When HfTi3S8 (R-3m) is calculated with DFT-PBEsol (remark: doubtful: the cell and its end members may not have kept one structure), the formation energy referenced to the Fd-3m phases of TiS2 and HfS2 is 9.334 meV/atom. We ran SG4 on orthorhombic ordered Hf0.5Ti0.5S2 (Imma, no. 74) (remark: doubtful: the cell and its end members may not have kept one structure) and found that its formation energy referenced to the Fd-3m phases of TiS2 and HfS2 is 12.80 meV/atom.